Formula	Space group	Functional	Remark	Result	observed
Rb2K2AuICl2	P2/m	GGA-PBEsol	-	mean electronic dielectric constant ε_∞ 2.912; zero-frequency electronic refractive index (directional average) 1.706	-
tetragonal NaBr (sodium bromide)	P42/mnm	GGA-PBEsol	-	mean electronic dielectric constant ε_∞ 2.282; zero-frequency electronic refractive index (directional average) 1.511; birefringence (n_e − n_o) -0.001	NaBr (NaCl structure, Fm-3m): electronic permittivity = 2.6 (290 K); NaBr (rock-salt, Fm-3m): refractive index = 1.6355 (at 656 nm)
Sn5Pb3O12	P1	r²SCAN	doubtful	mean electronic dielectric constant ε_∞ 8.342; zero-frequency electronic refractive index (directional average) 2.888	-
KSrHgP	F-43m	GGA-PBEsol	doubtful	mean electronic dielectric constant ε_∞ 18.04; average κ_L at 300 K 0.602 W/(m K); κ_l,avg (300 K, no isotope scattering) 0.603 W/(m K); zero-frequency electronic refractive index (directional average) 4.247	-
tetragonal AlSb (aluminum antimonide)	P42/mnm	HLE16	-	mean electronic dielectric constant ε_∞ 9.222; zero-frequency electronic refractive index (directional average) 3.037	AlSb (cubic, F-43m): electronic permittivity = 10.2; AlSb (zincblende, F-43m): refractive index = 3.4 (at 785 nm)
monoclinic CdInN4PZn	Pc	r2SCAN+D4	doubtful	mean electronic dielectric constant ε_∞ 5.712; zero-frequency electronic refractive index (directional average) 2.390	-
monoclinic AuClI2Na4	P2/m	GGA-PBEsol	-	mean electronic dielectric constant ε_∞ 3.906; zero-frequency electronic refractive index (directional average) 1.976	-
orthorhombic O4SnZr	P212121	r²SCAN	-	mean electronic dielectric constant ε_∞ 4.901; zero-frequency electronic refractive index (directional average) 2.214	-